Calculated properties

According to r²SCAN, trigonal KIr2O6 (space group P-31m, No. 162) has a magnetic moment of 0.0 μB per atom.

According to HSE06, rhombohedral TlTaF6 (space group R-3m, No. 166) has a magnetic moment of 0.0 μB per atom.

According to r²SCAN, SiNF (space group P213) has a magnetic moment of 0.0 μB per atom.

According to r2SCAN+U, orthorhombic NiInO3 (space group Cmcm, No. 63) has a magnetic moment of 0.0 μB per atom.

At the r²SCAN level, MgMnVTe3 (space group P-6c2) shows a magnetic moment of 0.0 μB per atom.

At the r²SCAN level, orthorhombic K2RuO3 (space group Cmcm, No. 63) shows a magnetic moment of 0.0 μB per atom.

According to PBE, trigonal BaFe2O3Se (space group P-31m, No. 162) has a magnetic moment of 0.0 μB per atom.

According to r²SCAN, Ir2F9 (space group P1) (remark: the magnetic order is undecided) has a magnetic moment of 0.3 μB per atom.

According to HSE06, calcite-type InBO3 (space group R-3c) has a magnetic moment of 0.0 μB per atom.

According to r2SCAN+rVV10, Hf2TeBr6 (space group P-1) has a magnetic moment of 0.0 μB per atom.

According to r2SCAN+rVV10, trigonal La6Te2SI6 (space group P-31m, No. 162) has a magnetic moment of 0.0 μB per atom.

According to r²SCAN, NpGa6 (space group P4bm) has a magnetic moment of 0.0 μB per atom.